Simulation summary

r²SCAN run on BaNb2As2 (space group I4/mmm) finished: per-atom electron population of the occupied Ba(5p) states = 6.0, barium 5p band centre (filled states only, Fermi level at zero) = -13.84 eV, per-atom electron population of the occupied Nb(4d) states = 4.3, niobium 4d band centre (filled states only, Fermi level at zero) = -2.06 eV, per-atom electron population of the occupied As(4s) states = 1.6, arsenic 4s band centre (filled states only, Fermi level at zero) = -11.02 eV
r²SCAN run on InCsF4 (space group Pbcm, #57) finished: per-atom electron population of the occupied F(2p) states = 5.7, fluorine 2p band centre (filled states only, valence band top at zero) = -1.15 eV
r²SCAN run on Pd4MnSb (space group C2/m, #12) finished: per-atom electron population of the occupied Mn(3d) states = 5.4, manganese 3d band centre (filled states only, Fermi level at zero) = -3.29 eV, per-atom electron population of the occupied Pd(4d) states = 9.4, palladium 4d band centre (filled states only, Fermi level at zero) = -2.93 eV, per-atom electron population of the occupied Sb(5s) states = 1.5, antimony 5s band centre (filled states only, Fermi level at zero) = -10.42 eV
r2SCAN+U run on V2ZrMnO6 (space group P1, #1) finished: per-atom electron population of the occupied O(2p) states = 5.0, oxygen 2p band centre (filled states only, valence band top at zero) = -4.43 eV
r²SCAN run on IrNiCa2Sb2 (space group Ibam, #72) finished: per-atom electron population of the occupied Sb(5p) states = 4.2, antimony 5p band centre (filled states only, Fermi level at zero) = -3.49 eV
r²SCAN run on Co2CrTi3 (space group Cmmm, #65) finished: per-atom electron population of the occupied Ti(3d) states = 2.9, titanium 3d band centre (filled states only, Fermi level at zero) = -2.01 eV, per-atom electron population of the occupied Cr(3d) states = 5.3, chromium 3d band centre (filled states only, Fermi level at zero) = -1.60 eV, per-atom electron population of the occupied Co(3d) states = 7.8, cobalt 3d band centre (filled states only, Fermi level at zero) = -2.45 eV
r2SCAN+rVV10 run on CdZnMnTe3 (space group Imm2) finished: per-atom electron population of the occupied Te(5s) states = 1.9, tellurium 5s band centre (filled states only, valence band top at zero) = -10.83 eV, per-atom electron population of the occupied Te(5p) states = 5.0, tellurium 5p band centre (filled states only, valence band top at zero) = -2.11 eV
r2SCAN+rVV10 run on C22H24Cl2Cu2F2N4O12 (space group P-1, #2) finished: per-atom electron population of the occupied F(2p) states = 5.2, fluorine 2p band centre (filled states only, valence band top at zero) = -6.41 eV
r²SCAN run on AuY2Ge2 (space group P4/mbm, #127) finished: per-atom electron population of the occupied Y(4d) states = 2.2, yttrium 4d band centre (filled states only, Fermi level at zero) = -2.42 eV, per-atom electron population of the occupied Au(5d) states = 9.6, gold 5d band centre (filled states only, Fermi level at zero) = -4.81 eV, per-atom electron population of the occupied Ge(4s) states = 1.4, germanium 4s band centre (filled states only, Fermi level at zero) = -8.88 eV
r²SCAN run on Ba2PtIn7 (space group P-4m2) finished: per-atom electron population of the occupied In(5p) states = 2.3, indium 5p band centre (filled states only, Fermi level at zero) = -2.86 eV
r²SCAN run on LaMn2GeP (space group I4mm) finished: per-atom electron population of the occupied La(5d) states = 2.3, lanthanum 5d band centre (filled states only, Fermi level at zero) = -2.80 eV, per-atom electron population of the occupied La(4f) states = 0.2, lanthanum 4f band centre (filled states only, Fermi level at zero) = -2.02 eV, per-atom electron population of the occupied Mn(3d) states = 5.6, manganese 3d band centre (filled states only, Fermi level at zero) = -3.24 eV
r²SCAN run on Al8Cu4Tm (space group I4/mmm, #139) finished: per-atom electron population of the occupied Tm(5d) states = 2.6, thulium 5d band centre (filled states only, Fermi level at zero) = -2.90 eV, per-atom electron population of the occupied Cu(3d) states = 9.7, copper 3d band centre (filled states only, Fermi level at zero) = -4.45 eV, per-atom electron population of the occupied Al(3p) states = 2.4, aluminum 3p band centre (filled states only, Fermi level at zero) = -4.50 eV